r²SCAN+rVV10 predicts that PtTe (P42/mmc) has a net spin moment of 0.0 μB/atom.